{"formula": "ferroelectric strontium bismuth tantalate", "case": "As_Ta center", "xc": "r2SCAN meta-GGA", "d_NN(As–O) at q = +1 [Å]": 1.79, "arsenic displacement from the lattice site in the +1 charge state [Å]": 0.19, "d_NN(As–O) at q = 0 [Å]": 1.78, "arsenic displacement from the lattice site in the 0 charge state [Å]": 0.09, "d_NN(As–O) at q = -2 [Å]": 1.80, "arsenic displacement from the lattice site in the -2 charge state [Å]": 0.21}